Formula; Case; Method; Remark; Result
LaF₃(0001) slab; ligand transfer F* + SiFCl3 → Cl* + SiF2Cl2, which hands Cl to a top La atom (originally bonded to 9 F), 1.33 nm² cell; transition-state theory on ωB97M-V//r²SCAN+rVV10; "r2SCAN+rVV10 missed its lab check on barriers; a lower path may exist; other bonds change too"; "log10 of the rate per vacant site in s⁻¹ for barrier crossing from the gas phase, 1 Torr and 150 °C 4.0; log10 of the rate per vacant site in s⁻¹ for barrier crossing from the gas phase, 1 Torr and 250 °C 3.3; log10 of the rate per vacant site in s⁻¹ for barrier crossing from the gas phase, 1 Torr and 350 °C 2.9; log10 of the first-order rate constant in s⁻¹ for reaction of the adsorbed reactant at 150 °C 7.5; log10 of the first-order rate constant in s⁻¹ for reaction of the adsorbed reactant at 250 °C 8.5; log10 of the first-order rate constant in s⁻¹ for reaction of the adsorbed reactant at 350 °C 9.1"
CoCl₂(101̄4) + 1 CoCl₂ unit; ligand transfer Cl* + Hhfac → hfac* + HCl, which hands hfac to the added Co atom (originally bonded to 4 Cl), 1.49 nm² cell; transition-state theory on r²SCAN+rVV10; "this method missed its lab check on barriers; a higher saddle may lie on the way"; "log10 of the rate per vacant site in s⁻¹ for barrier crossing from the gas phase, 1 Torr and 350 °C 4.1; log10 of the first-order rate constant in s⁻¹ for reaction of the adsorbed reactant at 150 °C 6.9; log10 of the first-order rate constant in s⁻¹ for reaction of the adsorbed reactant at 250 °C 8.1; log10 of the first-order rate constant in s⁻¹ for reaction of the adsorbed reactant at 350 °C 8.8"
α-cristobalite SiO₂(101) slab with 4.9 single Si–OH groups per square nanometer of surface; "reaction O-Sn(NMe2)(OH)2* + H2O → O-Sn(OH)3* + HNMe2 (co-reactant's ligand exchange; following O-H* + Sn(NMe2)4 → O-Sn(NMe2)3* + HNMe2 and then O-Sn(NMe2)3* + H2O → O-Sn(NMe2)2(OH)* + HNMe2 and then O-Sn(NMe2)2(OH)* + H2O → O-Sn(NMe2)(OH)2* + HNMe2; the grafted Sn is bonded to one O of the surface), 1.63 nm² cell"; transition-state theory on HSE06-D3(BJ)//r²SCAN+rVV10; "r2SCAN+rVV10 missed its lab check on barriers; the products lie above the transition state"; "base-10 logarithm of the forward reaction rate (s⁻¹ per vacant site) for the gaseous reactant at 1 Torr and 400 °C 4.7; log10 of the first-order rate constant in s⁻¹ for barrier crossing from the adsorbed state at 100 °C 10.5; log10 of the first-order rate constant in s⁻¹ for barrier crossing from the adsorbed state at 200 °C 11.0; log10 of the first-order rate constant in s⁻¹ for barrier crossing from the adsorbed state at 300 °C 11.3; log10 of the first-order rate constant in s⁻¹ for barrier crossing from the adsorbed state at 400 °C 11.6"
Si(100)-(2×1), with one H on each dimer atom; etch step (*Si)2(*SiH)Si• + NF3(g) → (*Si)2(*SiH)SiF + NF2(g) (the dangling bond taking F from NF3), 1.18 nm² cell; transition-state theory on HSE06-D3(BJ)//r²SCAN+rVV10; "this method missed its lab check on barriers; semilocal DFT tends to lower or remove radicals' barriers"; "base-10 logarithm of the reaction rate in s⁻¹ per unoccupied site, starting from the gaseous reactant at 1 Torr and 25 °C 0.0; base-10 logarithm of the reaction rate in s⁻¹ per unoccupied site, starting from the gaseous reactant at 1 Torr and 250 °C 1.4; base-10 logarithm of the reaction rate in s⁻¹ per unoccupied site, starting from the gaseous reactant at 1 Torr and 600 °C 2.3; base-10 logarithm of the first-order rate constant in s⁻¹ for reaction of the adsorbed reactant at 25 °C 8.8"